1. hexagonal YCuZn in P-62m, #189, (10-10) surface plane, 18.3 Å thin film: r²SCAN+SOC work function 3.22 eV
2. monoclinic ZrMoTe4 in Cm, #8, free-standing 2D crystal, number of layers: 2: v2-sregTM work function 5.32 eV
3. hexagonal Sc2Mn3Ge in P6_3/mmc, #194, (10-10) surface plane, 12.7 Å thin film: r²SCAN (remark: doubtful) work function 3.38 eV
4. cubic Sc2RuNi in Fm-3m, #225, (110) surface plane, 4.4 Å thin film: r²SCAN work function 3.69 eV
5. tetragonal V3Cr2Ru in P4/mmm, #123, (101) surface plane, 8.3 Å thin film: LDA work function 3.70 eV
6. rhombohedral TaNi3 in R-3m, #166, (0001) surface plane, 6.4 Å thin film: PBEsol work function 5.00 eV
7. rhombohedral MgTi2C in R-3m, #166, (11-20) surface plane, 4.6 Å thin film: AM05 work function 2.80 eV
8. tetragonal Nb2RuSi2 in P4/mbm, #127, (100) surface plane, 9.1 Å thin film: PBEsol work function 4.38 eV
9. orthorhombic Cu2SnTe3 in Imm2, #44, (100) surface plane, 6.5 Å thin film: r²SCAN+SOC work function 4.90 eV
10. cubic Te (tellurium) in Pm-3m, #221, (001) surface plane, 6.5 Å thin film: r²SCAN+SOC work function 4.81 eV [expt.: Te (P3121): work function = 4.7 eV (contact potential)]
11. NiSi2 (nickel disilicide), film with its surfaces parallel to the (311) planes, with a thickness of about 15 Å: HISS work function 5.13 eV
12. monoclinic La8Ag2Al in C2/m, #12, (110) surface plane, 9.8 Å thin film: r²SCAN+SOC work function 2.70 eV
13. orthorhombic copper germanium selenide in Imm2, #44, (010) surface plane, 5.8 Å thin film: PBEsol work function 4.89 eV
14. orthorhombic CoSn4 in Ccce, #68, (110) surface plane, 5.4 Å thin film: r²SCAN work function 4.46 eV
15. Cu3Si, (0001) film, about 8 Å thick, with Pd for the outermost Cu: PBEsol (remark: doubtful) work function 5.00 eV
16. cubic PuRh3 in Pm-3m, #221, (111) surface plane, 9.1 Å thin film: r²SCAN work function 3.88 eV
17. hexagonal La3Pd2CuAl3 in P-62m, #189, (10-10) surface plane, 18.8 Å thin film: r²SCAN work function 2.45 eV
18. Ti3W2Zn, film with its surfaces parallel to the (110) planes, approximately 9 Å thick, with Hf on the outermost Ti sites: BLYP work function 3.56 eV
19. BaRhCu2, (11-20) film, about 8 Å thick (on the ordered crystal's own axes), with Ni for the outermost Cu: LDA work function 3.03 eV
20. tetragonal CrPd4 in I4/m, #87, (001) surface plane, 3.9 Å thin film: PBEsol (remark: not the ground state) work function 4.98 eV
21. tetragonal Fe8Pt in I4/mmm, #139, (100) surface plane, 17.1 Å thin film: r²SCAN work function 3.81 eV
22. tetragonal Ta2Se in P4/nmm, #129, free-standing 2D crystal, number of layers: 3: HSE06+D3(BJ) work function 3.59 eV
23. tetragonal Co5Pd in P4/mmm, #123, (110) surface plane, 5.4 Å thin film: PBEsol work function 4.90 eV
24. tetragonal TiTe4 in P4/mcc, #124, (110) surface plane, 13.7 Å thin film: r²SCAN work function 4.48 eV